## amorphous InGaZnO4 generated with a cooling rate of 270 K/ps, O atom (neighbours Ga at 1.79 Å (which has 4 O), Zn at 1.93 Å (4 O), Zn at 1.99 Å (4 O); 2.6 Å from the defect) at interstitial H (charge -1; as H on metal; nearest metals Ga at 1.6 Å, Ga at 2.0 Å, In at 2.6 Å, Zn at 3.5 Å and Zn at 3.5 Å)
r2SCAN results
remark: such values missed their lab check; a learned potential made the glass; usually not the lowest form at this charge
quadrupole coupling C_Q of ¹⁷O: 4.85 MHz
field-gradient asymmetry η: 0.69